compound, space group, system, functional, result
ZrNi₂Al₄Si, No. 139, spin-orbit: if heavy, r²SCAN, "r2SCAN resistivity of a square wire of width 8 nm at 300 K, including any spin-orbit correction 26.0 μΩ·cm"
MgTi₃N₄, No. 166, spin-orbit: if heavy, r²SCAN, "r2SCAN resistivity of a square wire of width 8 nm at 300 K, including any spin-orbit correction 70.4 μΩ·cm"
Zr₃CuSi₃As₃, No. 129, spin-orbit: if heavy, r²SCAN, "r2SCAN resistivity of a square wire of width 8 nm at 300 K, including any spin-orbit correction 38.3 μΩ·cm"
beta-Nb2C, P-31m, -, r²SCAN, "r2SCAN resistivity of a square wire of width 8 nm at 300 K, including any spin-orbit correction 47.5 μΩ·cm; τ_Drude (300 K, r2SCAN, SOC-corrected where applicable) 13.2 fs; phonon-limited resistivity at 77 K from the Ziman formula (r2SCAN, including any spin-orbit correction) 4.33 μΩ·cm; plasma frequency ω_p (r²SCAN, with any spin-orbit correction) 3.13 eV; temperature coefficient of the phonon-limited resistivity at 300 K 0.400 % per K; r2SCAN electrical resistivity anisotropy ratio (max/min, including any SOC correction) 1.41"
ordered TiGe₀.₅Si₁.₅, No. 5, spin-orbit: if heavy, r²SCAN, "r2SCAN resistivity of a square wire of width 8 nm at 300 K, including any spin-orbit correction 23.9 μΩ·cm"
MoGaAl₄, No. 182, spin-orbit: if heavy, r²SCAN, "r2SCAN resistivity of a square wire of width 8 nm at 300 K, including any spin-orbit correction 33.8 μΩ·cm"
ScTiGaAl₅, No. 123, spin-orbit: if heavy, r²SCAN, "r2SCAN resistivity of a square wire of width 8 nm at 300 K, including any spin-orbit correction 30.6 μΩ·cm"
CaYC, No. 160, spin-orbit: if heavy, r²SCAN, "r2SCAN resistivity of a square wire of width 8 nm at 300 K, including any spin-orbit correction 37.5 μΩ·cm"
NbZn2Ga, P42/mmc, -, r²SCAN, "r2SCAN resistivity of a square wire of width 8 nm at 300 K, including any spin-orbit correction 28.0 μΩ·cm; τ_Drude (300 K, r2SCAN, SOC-corrected where applicable) 27.3 fs; phonon-limited resistivity at 77 K from the Ziman formula (r2SCAN, including any spin-orbit correction) 0.88 μΩ·cm; plasma frequency ω_p (r²SCAN, with any spin-orbit correction) 5.01 eV; temperature coefficient of the phonon-limited resistivity at 300 K (r2SCAN, with any spin-orbit correction) 0.374 % per K; r2SCAN electrical resistivity anisotropy ratio (max/min, including any SOC correction) 1.03"
Ti₂CO, No. 166, spin-orbit: if heavy, r²SCAN, "r2SCAN resistivity of a square wire of width 8 nm at 300 K, including any spin-orbit correction 19.2 μΩ·cm"
Zr₃O₂, No. 167, -, r²SCAN, "r2SCAN resistivity of a square wire of width 8 nm at 300 K, including any spin-orbit correction 104.6 μΩ·cm; τ_Drude(300 K) 27.6 fs; phonon-limited resistivity at 77 K from the Ziman formula (r2SCAN, including any spin-orbit correction) 8.61 μΩ·cm; ħω_p (r²SCAN) 1.61 eV; temperature coefficient of the phonon-limited resistivity at 300 K (r2SCAN, with any spin-orbit correction) 0.390 % per K; r2SCAN electrical resistivity anisotropy ratio (max/min, including any SOC correction) 1.38"
Na₄Pd₂O, No. 129, spin-orbit: if heavy, r²SCAN, "r2SCAN resistivity of a square wire of width 8 nm at 300 K, including any spin-orbit correction 19.3 μΩ·cm"